Calculated properties

gaseous WCl3(OH)3 / PBE0-D3(BJ) / dipole moment μ 0.43 D / highest occupied molecular orbital eigenvalue, ε_HOMO -8.64 eV / theoretical HOMO/LUMO gap, ΔEH-L 4.29 eV / ZPE 119.1 kJ mol⁻¹ / standard molar entropy at 298 K 428 J/(mol K) / harmonic IR peak position of the most intense band 643 cm⁻¹
gaseous AlMe2Cl(NH2Me) / PBE0-D3(BJ) / dipole moment μ 5.67 D / highest occupied molecular orbital eigenvalue, ε_HOMO -7.11 eV / theoretical HOMO/LUMO gap, ΔEH-L 6.35 eV / ZPE 369.8 kJ mol⁻¹ / standard molar entropy at 298 K 427 J/(mol K) / harmonic IR peak position of the most intense band 734 cm⁻¹
gaseous HfCl3(SMe), name: trichloro(methanethiolato)hafnium / ωB97M-V without VV10//ωB97X-D3(BJ) / molecular dipole moment 2.04 D
single gas-phase pair of neutral Be and Nb atoms, μ < 0 if Nb is δ−, lowest-energy electronic solution found / scalar-relativistic r2SCAN / dipole moment function μ(R) at R = 0.35 Å 0.55 D / dipole moment function μ(R) at R = 0.4 Å 0.56 D / dipole moment function μ(R) at R = 0.45 Å 1.61 D / dipole moment function μ(R) at R = 0.5 Å 1.95 D / dipole moment function μ(R) at R = 0.6 Å 2.65 D / dipole moment function μ(R) at R = 0.7 Å 3.21 D
gaseous Ru(C5H4SiMe3)2 (C5H4SiMe3 has SMILES C[Si](C)(C)c1cc[cH-]c1), from the crystal with space group P21/c, 2 formula units per primitive cell, hypothetical packing copied from the Fe analogue / rev-vdW-DF2 / molecular dipole moment 0.12 D / average Ru-C bond distance 2.185 Å
gaseous RuF / PBE0-D3(BJ) (remark: spin-orbit coupling is treated only roughly) / dipole moment μ 4.41 D / highest occupied molecular orbital eigenvalue, ε_HOMO -5.81 eV / theoretical HOMO/LUMO gap, ΔEH-L 3.05 eV / ZPE 3.3 kJ mol⁻¹ / standard molar entropy at 298 K 240 J/(mol K) / harmonic IR peak position of the most intense band 549 cm⁻¹
gaseous 1-C6H12, name: 1-hexene / ωB97M-V without VV10//ωB97X-D3(BJ) / molecular dipole moment 0.33 D / average static electronic dipole polarizability 11.6 Å3
gaseous MoCl(NMe2)4 / PBE0-D3(BJ) / dipole moment μ 4.58 D / highest occupied molecular orbital eigenvalue, ε_HOMO -5.37 eV / theoretical HOMO/LUMO gap, ΔEH-L 3.56 eV / ZPE 865.7 kJ mol⁻¹ / standard molar entropy at 298 K 635 J/(mol K) / harmonic IR peak position of the most intense band 984 cm⁻¹
gaseous Ru(allyl)I(CO), name: (allyl)(carbonyl)iodoruthenium / ωB97M-V without VV10//ωB97X-D3(BJ) / molecular dipole moment 4.52 D
gaseous IF7, name: iodine heptafluoride / ωB97M-V without VV10//ωB97X-D3(BJ) / molecular dipole moment 0.00 D
gaseous MoH3, name: molybdenum trihydride / ωB97M-V without VV10//ωB97X-D3(BJ) / molecular dipole moment 2.70 D
gaseous [Y(NEtMe)3]2 / PBE0-D3(BJ) / dipole moment μ 0.28 D / highest occupied molecular orbital eigenvalue, ε_HOMO -5.16 eV / theoretical HOMO/LUMO gap, ΔEH-L 4.72 eV / ZPE 1720.2 kJ mol⁻¹ / standard molar entropy at 298 K 1002 J/(mol K) / harmonic IR peak position of the most intense band 2929 cm⁻¹
gaseous ZnMe(CF3), name: methyl(trifluoromethyl)zinc / ωB97M-V without VV10//ωB97X-D3(BJ) / molecular dipole moment 3.06 D
gaseous Co(dmp)2, dmp: 3-dimethylaminopropyl / PBE0-D3(BJ) (remark: a ground state's spin is unsure) / dipole moment μ 0.10 D / highest occupied molecular orbital eigenvalue, ε_HOMO -4.67 eV / theoretical HOMO/LUMO gap, ΔEH-L 4.45 eV / ZPE 884.2 kJ mol⁻¹ / standard molar entropy at 298 K 506 J/(mol K) / harmonic IR peak position of the most intense band 3013 cm⁻¹
an isolated pair of neutral Tc and Bi atoms, lowest electronic state found, positive if the Bi end is positive / scalar-relativistic r2SCAN / dipole moment function μ(R) at R = 1.5 Å 1.02 D / dipole moment function μ(R) at R = 1.6 Å 0.46 D / dipole moment function μ(R) at R = 1.8 Å -1.02 D / dipole moment function μ(R) at R = 2 Å -1.03 D / dipole moment function μ(R) at R = 2.2 Å -2.01 D / dipole moment function μ(R) at R = 2.4 Å -2.32 D
gaseous Mo(NtBu)2(NEt2)2 / PBE0-D3(BJ) / dipole moment μ 0.45 D / highest occupied molecular orbital eigenvalue, ε_HOMO -5.49 eV / theoretical HOMO/LUMO gap, ΔEH-L 4.92 eV / ZPE 1393.6 kJ mol⁻¹ / standard molar entropy at 298 K 772 J/(mol K) / harmonic IR peak position of the most intense band 1276 cm⁻¹
gaseous Mn(acac)2, acac: acetylacetonato / PBE0-D3(BJ) / dipole moment μ 0.00 D / highest occupied molecular orbital eigenvalue, ε_HOMO -6.02 eV / theoretical HOMO/LUMO gap, ΔEH-L 4.51 eV / ZPE 590.6 kJ mol⁻¹ / standard molar entropy at 298 K 579 J/(mol K) / harmonic IR peak position of the most intense band 1644 cm⁻¹
gaseous Sn(OMe)2 / PBE0-D3(BJ) / dipole moment μ 1.76 D / highest occupied molecular orbital eigenvalue, ε_HOMO -7.30 eV / theoretical HOMO/LUMO gap, ΔEH-L 5.33 eV / ZPE 216.4 kJ mol⁻¹ / standard molar entropy at 298 K 377 J/(mol K) / harmonic IR peak position of the most intense band 1107 cm⁻¹
gaseous Nb(NtBu)(NEt2)3, name: (tert-butylimido)tris(diethylamido)niobium (TBTDEN) / ωB97M-V without VV10//ωB97X-D3(BJ) / molecular dipole moment 1.03 D
single gas-phase pair of neutral Ca and Fe atoms, μ < 0 if Fe is δ−, lowest-energy electronic solution found / scalar-relativistic r2SCAN / dipole moment function μ(R) at R = 1.1 Å 1.02 D / dipole moment function μ(R) at R = 1.2 Å 0.35 D / dipole moment function μ(R) at R = 1.3 Å -0.38 D / dipole moment function μ(R) at R = 1.4 Å -4.50 D / dipole moment function μ(R) at R = 1.5 Å -4.64 D / dipole moment function μ(R) at R = 1.6 Å -4.73 D
single gas-phase pair of neutral Ca and Kr atoms, μ < 0 if Kr is δ−, lowest-energy electronic solution found / scalar-relativistic r2SCAN / dipole moment function μ(R) at R = 1.2 Å 0.61 D / dipole moment function μ(R) at R = 1.3 Å -0.55 D / dipole moment function μ(R) at R = 1.4 Å -0.71 D / dipole moment function μ(R) at R = 1.5 Å -0.49 D / dipole moment function μ(R) at R = 1.6 Å -0.08 D / dipole moment function μ(R) at R = 1.8 Å 1.00 D
gaseous CH2I, name: iodomethyl radical / ωB97M-V without VV10//ωB97X-D3(BJ) / molecular dipole moment 0.70 D
single gas-phase pair of neutral H and Na atoms, μ < 0 if Na is δ−, lowest-energy electronic solution found / scalar-relativistic r2SCAN / dipole moment function μ(R) at R = 0.25 Å 1.54 D / dipole moment function μ(R) at R = 0.3 Å 1.57 D / dipole moment function μ(R) at R = 0.35 Å 1.59 D / dipole moment function μ(R) at R = 0.4 Å 1.62 D / dipole moment function μ(R) at R = 0.45 Å 1.68 D / dipole moment function μ(R) at R = 0.5 Å 1.79 D
single gas-phase pair of neutral P and Hg atoms, μ < 0 if Hg is δ−, lowest-energy electronic solution found / scalar-relativistic r2SCAN / dipole moment function μ(R) at R = 1.2 Å 0.88 D / dipole moment function μ(R) at R = 1.3 Å 1.17 D / dipole moment function μ(R) at R = 1.4 Å 1.44 D / dipole moment function μ(R) at R = 1.5 Å 1.71 D / dipole moment function μ(R) at R = 1.6 Å 1.97 D / dipole moment function μ(R) at R = 1.8 Å 2.42 D